First-principles data

LaAlO<sub>3</sub> (P2<sub>1</sub>/m, monoclinic) | DFT-HSE06 | computed direct band gap 5.926 eV; vs experiment: LaAlO3 (perovskite, R-3c): band gap 5.6 eV
Mo<sub>3</sub>CuAl<sub>2</sub> (Amm2, orthorhombic) | mBEEF | density of states within about 0.2 eV of the Fermi energy 0.750 states/eV per atom
SnB2TiO6 (R-3), +1.6% biaxial strain in the (11-20) plane, other dimensions held | DFT-r2SCAN | frequency of the lowest Γ-point optical mode (negative values denote imaginary frequencies) -111.8 cm^-1 | ε<sub>∞</sub> (isotropic average) 5.174 | direction-averaged n(0) 2.275
InAl<sub>3</sub>Sb<sub>4</sub> (Amm2, orthorhombic) | DFT-PBEsol | computed bandgap energy 0.81 eV